Calculated properties

* α-cristobalite SiO₂(101) with a single-silanol density of 4.9 nm⁻², band of the antisymmetric N-C stretch of CH3 bonded to N (mixed with the rock of CH3 bonded to N; 2 modes per cell) at the reacting site after the step O-SiMe3* + SiH(NMe2)3 → O-SiH(NMe2)2* + SiMe3(NMe2) (earlier: SiMe3(NMe2) binds at O-H and loses NMe2 as HNMe2), cell covering 1.6 square nanometres: r2SCAN+rVV10 (remark: such values missed their lab check in r2SCAN+rVV10; the product may have lower forms) ν̃_harm of the band's lowest-wavenumber component 1169 cm⁻¹, position of the band's highest-lying mode in the harmonic approximation 1201 cm⁻¹, harmonic wavenumber ν̃ probed by a surface-normal electric field 1180 cm⁻¹, harmonic frequency ω as probed by a surface-parallel IR field 1193 cm⁻¹